a shorted FeCAP made of (111)-oriented Pca21 Hf<sub>0.5</sub>Zr<sub>0.5</sub>O<sub>2</sub> and Ru(0001) electrodes (6 cation planes thick, ordered alloy, at -1% biaxial strain, hcp Ru strained to fit the film, abrupt single-domain model, polarization counted from cubic fluorite, planes counted from the interface that the polarization points away from) was studied in r2SCAN+rVV10 (remark: not checked against measurements), where its out-of-plane polar cation–anion displacement in cation layer 1 equals 0.17 Å, its out-of-plane polar cation–anion displacement in cation layer 2 equals 0.19 Å, its out-of-plane polar cation–anion displacement in cation layer 3 equals 0.19 Å, its out-of-plane polar cation–anion displacement in cation layer 4 equals 0.19 Å, its out-of-plane polar cation–anion displacement in cation layer 5 equals 0.19 Å and its out-of-plane polar cation–anion displacement in cation layer 6 equals 0.24 Å.